DFT results

compound; space group; case; method; result
Cs₂TiBrICl₄; I4mm; (100) face, d_slab = 7.4 Å; DFT-r2SCAN; calculated Eg^dir 1.877 eV
In2GaAlN4; I-42m; neutral Ga-on-Al antisite, 32-atom cell, from the pure elements; PET-OMat-S+D3(BJ) (machine-learned potential); ΔEf 1.81 eV